rhombohedral Ba1 Cu1 Ga1 Pd1 (No. 160); PET-MAD-S 1.6 (machine-learned potential); elastic constant C44: 11.44 GPa; Poisson's ratio (Hill average): 0.347; longitudinal speed of sound in a polycrystal: 3.461 km/s; transverse speed of sound in a polycrystal: 1.674 km/s; elastic Debye temperature: 196.2 K
orthorhombic Ir1 O4 Pd1 (No. 65), +1.5% biaxial strain in the (001) plane; hybrid DFT (HSE06); volume: 11 Å³ per atom
orthorhombic Au1 Ba2 O3 (No. 71); DFT (LDA); formation energy: -2.3 eV per atom
rhombohedral C1 Mg1 N2 (No. 166), -2% biaxial strain in the (0001) plane; MACE-MPA-0 (machine-learned potential); volume: 11 Å³ per atom